[HSE06 with spin–orbit coupling] Ca3Si2O7 (space group Ima2), electrons: Seebeck coefficient S at T = 600 K and doping concentration 1e+18 cm⁻³ = -495 μV/K, Seebeck coefficient S at T = 600 K and doping concentration 1e+19 cm⁻³ = -299 μV/K, Seebeck coefficient S at T = 600 K and doping concentration 1e+20 cm⁻³ = -125 μV/K
[r²SCAN with spin–orbit coupling] CsSnPS4 (space group Pnma), holes: Seebeck coefficient S at T = 600 K and doping concentration 1e+18 cm⁻³ = 673 μV/K, Seebeck coefficient S at T = 600 K and doping concentration 1e+19 cm⁻³ = 474 μV/K, Seebeck coefficient S at T = 600 K and doping concentration 1e+20 cm⁻³ = 275 μV/K, Seebeck coefficient S at T = 600 K and doping concentration 1e+21 cm⁻³ = 74 μV/K
[r²SCAN with spin–orbit coupling] AlZnF₅ (space group Immm), free holes (remark: The holes are so heavy that they may hop rather than move in bands, which the calculation assumes): Seebeck coefficient S at T = 600 K and doping concentration 1e+18 cm⁻³ = 835 μV/K, Seebeck coefficient S at T = 600 K and doping concentration 1e+19 cm⁻³ = 637 μV/K, Seebeck coefficient S at T = 600 K and doping concentration 1e+20 cm⁻³ = 439 μV/K, Seebeck coefficient S at T = 600 K and doping concentration 1e+21 cm⁻³ = 242 μV/K
[r²SCAN with spin–orbit coupling] InBiS₃ (space group Pnma), free holes: Seebeck coefficient S at T = 600 K and doping concentration 1e+18 cm⁻³ = 770 μV/K, Seebeck coefficient S at T = 600 K and doping concentration 1e+19 cm⁻³ = 572 μV/K, Seebeck coefficient S at T = 600 K and doping concentration 1e+20 cm⁻³ = 375 μV/K, Seebeck coefficient S at T = 600 K and doping concentration 1e+21 cm⁻³ = 188 μV/K
[r²SCAN with spin–orbit coupling] PdLa₂BaO₅ (space group P4/mbm), electron transport (remark: The electrons are so heavy that they may hop rather than move in bands, which the calculation assumes): Seebeck coefficient S at T = 600 K and doping concentration 1e+18 cm⁻³ = -838 μV/K, Seebeck coefficient S at T = 600 K and doping concentration 1e+19 cm⁻³ = -639 μV/K, Seebeck coefficient S at T = 600 K and doping concentration 1e+20 cm⁻³ = -440 μV/K, Seebeck coefficient S at T = 600 K and doping concentration 1e+21 cm⁻³ = -238 μV/K
[r²SCAN with spin–orbit coupling] HfZrO4 (space group I41md), electrons: Seebeck coefficient S at T = 600 K and doping concentration 1e+18 cm⁻³ = -790 μV/K, Seebeck coefficient S at T = 600 K and doping concentration 1e+19 cm⁻³ = -592 μV/K, Seebeck coefficient S at T = 600 K and doping concentration 1e+20 cm⁻³ = -394 μV/K, Seebeck coefficient S at T = 600 K and doping concentration 1e+21 cm⁻³ = -202 μV/K
[r²SCAN with spin–orbit coupling] praseodymium tribromide (space group P6₃/m), free holes: Seebeck coefficient S at T = 600 K and doping concentration 1e+18 cm⁻³ = 719 μV/K, Seebeck coefficient S at T = 600 K and doping concentration 1e+19 cm⁻³ = 521 μV/K, Seebeck coefficient S at T = 600 K and doping concentration 1e+20 cm⁻³ = 326 μV/K, Seebeck coefficient S at T = 600 K and doping concentration 1e+21 cm⁻³ = 148 μV/K
[r²SCAN with spin–orbit coupling] ZnC4N6 (space group Pnma), electrons: Seebeck coefficient S at T = 600 K and doping concentration 1e+18 cm⁻³ = -732 μV/K, Seebeck coefficient S at T = 600 K and doping concentration 1e+19 cm⁻³ = -534 μV/K, Seebeck coefficient S at T = 600 K and doping concentration 1e+20 cm⁻³ = -337 μV/K, Seebeck coefficient S at T = 600 K and doping concentration 1e+21 cm⁻³ = -152 μV/K
[r²SCAN with spin–orbit coupling] Au₂PtF₆ (space group P2₁/c), electron transport (remark: The undoped crystal's own electrons and holes change the coefficient by 10 μV/K or more up to 10¹⁹ per cm³ at 600 K and up to 10²⁰ at 900 K, and the second set's often at heavier doping and lower temperature too. Those values, of which some even have their sign reversed, hang on the gap, and on giving electrons and holes the same relaxation time. r2SCAN usually makes a gap too narrow. HSE06 gives these bands a gap of 1.52 eV): Seebeck coefficient S at T = 600 K and doping concentration 1e+18 cm⁻³ = -209 μV/K, Seebeck coefficient S at T = 600 K and doping concentration 1e+19 cm⁻³ = -515 μV/K, Seebeck coefficient S at T = 600 K and doping concentration 1e+20 cm⁻³ = -342 μV/K, Seebeck coefficient S at T = 600 K and doping concentration 1e+21 cm⁻³ = -154 μV/K
[HSE06 with spin–orbit coupling] Sr4ZrN4 (space group P-1), holes: Seebeck coefficient S at T = 600 K and doping concentration 1e+18 cm⁻³ = 705 μV/K, Seebeck coefficient S at T = 600 K and doping concentration 1e+19 cm⁻³ = 507 μV/K, Seebeck coefficient S at T = 600 K and doping concentration 1e+20 cm⁻³ = 311 μV/K, Seebeck coefficient S at T = 600 K and doping concentration 1e+21 cm⁻³ = 130 μV/K
[HSE06 with spin–orbit coupling] Ba₅TeSe₄ (space group Immm), free holes: Seebeck coefficient S at T = 600 K and doping concentration 1e+18 cm⁻³ = 619 μV/K, Seebeck coefficient S at T = 600 K and doping concentration 1e+19 cm⁻³ = 423 μV/K, Seebeck coefficient S at T = 600 K and doping concentration 1e+20 cm⁻³ = 239 μV/K, Seebeck coefficient S at T = 600 K and doping concentration 1e+21 cm⁻³ = 93 μV/K
[r²SCAN with spin–orbit coupling] MoBi₂O₆ (space group Pca2₁), free holes: Seebeck coefficient S at T = 600 K and doping concentration 1e+18 cm⁻³ = 722 μV/K, Seebeck coefficient S at T = 600 K and doping concentration 1e+19 cm⁻³ = 524 μV/K, Seebeck coefficient S at T = 600 K and doping concentration 1e+20 cm⁻³ = 328 μV/K, Seebeck coefficient S at T = 600 K and doping concentration 1e+21 cm⁻³ = 146 μV/K
[r²SCAN with spin–orbit coupling] Nb₃HfO₆ (space group R3̄), electron transport (remark: The undoped crystal's own electrons and holes change the coefficient by 10 μV/K or more up to 10¹⁸ per cm³ at 900 K, and the second set's often at heavier doping and lower temperature too. Those values hang on the gap, and on giving electrons and holes the same relaxation time. r2SCAN usually makes a gap too narrow. HSE06 gives these bands a gap of 2.00 eV; The electrons are so heavy that they may hop rather than move in bands, which the calculation assumes): Seebeck coefficient S at T = 600 K and doping concentration 1e+18 cm⁻³ = -768 μV/K, Seebeck coefficient S at T = 600 K and doping concentration 1e+19 cm⁻³ = -569 μV/K, Seebeck coefficient S at T = 600 K and doping concentration 1e+20 cm⁻³ = -370 μV/K, Seebeck coefficient S at T = 600 K and doping concentration 1e+21 cm⁻³ = -163 μV/K
[HSE06 with spin–orbit coupling] LiIn(IO3)4 (space group P-1), holes: Seebeck coefficient S at T = 600 K and doping concentration 1e+18 cm⁻³ = 746 μV/K, Seebeck coefficient S at T = 600 K and doping concentration 1e+19 cm⁻³ = 548 μV/K, Seebeck coefficient S at T = 600 K and doping concentration 1e+20 cm⁻³ = 350 μV/K, Seebeck coefficient S at T = 600 K and doping concentration 1e+21 cm⁻³ = 161 μV/K
[HSE06 with spin–orbit coupling] AlInZnO₄ (space group Cmcm), free holes: Seebeck coefficient S at T = 600 K and doping concentration 1e+18 cm⁻³ = 719 μV/K, Seebeck coefficient S at T = 600 K and doping concentration 1e+19 cm⁻³ = 521 μV/K, Seebeck coefficient S at T = 600 K and doping concentration 1e+20 cm⁻³ = 326 μV/K, Seebeck coefficient S at T = 600 K and doping concentration 1e+21 cm⁻³ = 154 μV/K
[r²SCAN with spin–orbit coupling] MoYN₃ (space group C2/c), free holes: Seebeck coefficient S at T = 600 K and doping concentration 1e+18 cm⁻³ = 645 μV/K, Seebeck coefficient S at T = 600 K and doping concentration 1e+19 cm⁻³ = 448 μV/K, Seebeck coefficient S at T = 600 K and doping concentration 1e+20 cm⁻³ = 258 μV/K, Seebeck coefficient S at T = 600 K and doping concentration 1e+21 cm⁻³ = 126 μV/K
[r²SCAN with spin–orbit coupling] BiYO₃ (space group C2/m), electron transport: Seebeck coefficient S at T = 600 K and doping concentration 1e+18 cm⁻³ = -639 μV/K, Seebeck coefficient S at T = 600 K and doping concentration 1e+19 cm⁻³ = -441 μV/K, Seebeck coefficient S at T = 600 K and doping concentration 1e+20 cm⁻³ = -248 μV/K, Seebeck coefficient S at T = 600 K and doping concentration 1e+21 cm⁻³ = -95 μV/K
[r²SCAN with spin–orbit coupling] BaZrF6 (space group Cmme), electrons (remark: The electrons are so heavy that they may hop rather than move in bands, which the calculation assumes): Seebeck coefficient S at T = 600 K and doping concentration 1e+18 cm⁻³ = -812 μV/K, Seebeck coefficient S at T = 600 K and doping concentration 1e+19 cm⁻³ = -613 μV/K, Seebeck coefficient S at T = 600 K and doping concentration 1e+20 cm⁻³ = -415 μV/K, Seebeck coefficient S at T = 600 K and doping concentration 1e+21 cm⁻³ = -215 μV/K
[r²SCAN with spin–orbit coupling] C8H8CaO8 (space group P-1), electrons: Seebeck coefficient S at T = 600 K and doping concentration 1e+18 cm⁻³ = -672 μV/K, Seebeck coefficient S at T = 600 K and doping concentration 1e+19 cm⁻³ = -474 μV/K, Seebeck coefficient S at T = 600 K and doping concentration 1e+20 cm⁻³ = -280 μV/K, Seebeck coefficient S at T = 600 K and doping concentration 1e+21 cm⁻³ = -110 μV/K
[HSE06 with spin–orbit coupling] Li₆NaRbSi₂O₈ (space group C2/m), electron transport: Seebeck coefficient S at T = 600 K and doping concentration 1e+18 cm⁻³ = -501 μV/K, Seebeck coefficient S at T = 600 K and doping concentration 1e+19 cm⁻³ = -306 μV/K, Seebeck coefficient S at T = 600 K and doping concentration 1e+20 cm⁻³ = -130 μV/K
[HSE06 with spin–orbit coupling] Na2Mg2RuH8 (space group Pbam), electrons: Seebeck coefficient S at T = 600 K and doping concentration 1e+18 cm⁻³ = -657 μV/K, Seebeck coefficient S at T = 600 K and doping concentration 1e+19 cm⁻³ = -459 μV/K, Seebeck coefficient S at T = 600 K and doping concentration 1e+20 cm⁻³ = -262 μV/K, Seebeck coefficient S at T = 600 K and doping concentration 1e+21 cm⁻³ = -89 μV/K
[HSE06 with spin–orbit coupling] MgZn2S3 (space group Cmc21), holes: Seebeck coefficient S at T = 600 K and doping concentration 1e+18 cm⁻³ = 696 μV/K, Seebeck coefficient S at T = 600 K and doping concentration 1e+19 cm⁻³ = 498 μV/K, Seebeck coefficient S at T = 600 K and doping concentration 1e+20 cm⁻³ = 304 μV/K, Seebeck coefficient S at T = 600 K and doping concentration 1e+21 cm⁻³ = 134 μV/K
[HSE06 with spin–orbit coupling] GaZn₃B₆PO₁₂ (space group R3m), free holes: Seebeck coefficient S at T = 600 K and doping concentration 1e+18 cm⁻³ = 816 μV/K, Seebeck coefficient S at T = 600 K and doping concentration 1e+19 cm⁻³ = 618 μV/K, Seebeck coefficient S at T = 600 K and doping concentration 1e+20 cm⁻³ = 419 μV/K, Seebeck coefficient S at T = 600 K and doping concentration 1e+21 cm⁻³ = 217 μV/K
[HSE06 with spin–orbit coupling] WSiO₅ (space group C2/c), free holes: Seebeck coefficient S at T = 600 K and doping concentration 1e+18 cm⁻³ = 783 μV/K, Seebeck coefficient S at T = 600 K and doping concentration 1e+19 cm⁻³ = 585 μV/K, Seebeck coefficient S at T = 600 K and doping concentration 1e+20 cm⁻³ = 387 μV/K, Seebeck coefficient S at T = 600 K and doping concentration 1e+21 cm⁻³ = 191 μV/K
[r²SCAN with spin–orbit coupling] monoclinic BaBiO3 (space group C2/m), electrons (remark: The undoped crystal's own electrons and holes change the coefficient by 10 μV/K or more up to 10¹⁸ per cm³ at 300 K, up to 10¹⁹ at 600 K and up to 10²⁰ at 900 K, and the second set's often at heavier doping and lower temperature too. Those values hang on the gap, and on giving electrons and holes the same relaxation time. r2SCAN usually makes a gap too narrow. HSE06 gives these bands a gap of 0.59 eV): Seebeck coefficient S at T = 600 K and doping concentration 1e+18 cm⁻³ = -80 μV/K, Seebeck coefficient S at T = 600 K and doping concentration 1e+19 cm⁻³ = -167 μV/K, Seebeck coefficient S at T = 600 K and doping concentration 1e+20 cm⁻³ = -136 μV/K
[HSE06 with spin–orbit coupling] TaBa₃NaO₆ (space group R3̄c), free holes (remark: The holes are so heavy that they may hop rather than move in bands, which the calculation assumes): Seebeck coefficient S at T = 600 K and doping concentration 1e+18 cm⁻³ = 816 μV/K, Seebeck coefficient S at T = 600 K and doping concentration 1e+19 cm⁻³ = 618 μV/K, Seebeck coefficient S at T = 600 K and doping concentration 1e+20 cm⁻³ = 420 μV/K, Seebeck coefficient S at T = 600 K and doping concentration 1e+21 cm⁻³ = 222 μV/K
[r²SCAN with spin–orbit coupling] FeSn₂C₆N₆ (space group P3̄), free holes: Seebeck coefficient S at T = 600 K and doping concentration 1e+18 cm⁻³ = 781 μV/K, Seebeck coefficient S at T = 600 K and doping concentration 1e+19 cm⁻³ = 583 μV/K, Seebeck coefficient S at T = 600 K and doping concentration 1e+20 cm⁻³ = 386 μV/K, Seebeck coefficient S at T = 600 K and doping concentration 1e+21 cm⁻³ = 201 μV/K
[HSE06 with spin–orbit coupling] gallium monotelluride (space group R3̄m), free holes: Seebeck coefficient S at T = 600 K and doping concentration 1e+18 cm⁻³ = 438 μV/K, Seebeck coefficient S at T = 600 K and doping concentration 1e+19 cm⁻³ = 248 μV/K, Seebeck coefficient S at T = 600 K and doping concentration 1e+20 cm⁻³ = 97 μV/K
[HSE06 with spin–orbit coupling] disodium metasilicate (space group Cmc2₁), free holes: Seebeck coefficient S at T = 600 K and doping concentration 1e+18 cm⁻³ = 834 μV/K, Seebeck coefficient S at T = 600 K and doping concentration 1e+19 cm⁻³ = 636 μV/K, Seebeck coefficient S at T = 600 K and doping concentration 1e+20 cm⁻³ = 437 μV/K, Seebeck coefficient S at T = 600 K and doping concentration 1e+21 cm⁻³ = 240 μV/K
[HSE06 with spin–orbit coupling] tetragonal rubidium hexabromotellurate(IV), free holes: Seebeck coefficient S at T = 600 K and doping concentration 1e+18 cm⁻³ = 729 μV/K, Seebeck coefficient S at T = 600 K and doping concentration 1e+19 cm⁻³ = 531 μV/K, Seebeck coefficient S at T = 600 K and doping concentration 1e+20 cm⁻³ = 332 μV/K, Seebeck coefficient S at T = 600 K and doping concentration 1e+21 cm⁻³ = 130 μV/K
[HSE06 with spin–orbit coupling] CrSr₂N₃ (space group P1̄), free holes: Seebeck coefficient S at T = 600 K and doping concentration 1e+18 cm⁻³ = 764 μV/K, Seebeck coefficient S at T = 600 K and doping concentration 1e+19 cm⁻³ = 565 μV/K, Seebeck coefficient S at T = 600 K and doping concentration 1e+20 cm⁻³ = 367 μV/K, Seebeck coefficient S at T = 600 K and doping concentration 1e+21 cm⁻³ = 165 μV/K
[r²SCAN with spin–orbit coupling] chalcopyrite magnesium silicon diphosphide, free holes: Seebeck coefficient S at T = 600 K and doping concentration 1e+18 cm⁻³ = 662 μV/K, Seebeck coefficient S at T = 600 K and doping concentration 1e+19 cm⁻³ = 467 μV/K, Seebeck coefficient S at T = 600 K and doping concentration 1e+20 cm⁻³ = 294 μV/K, Seebeck coefficient S at T = 600 K and doping concentration 1e+21 cm⁻³ = 151 μV/K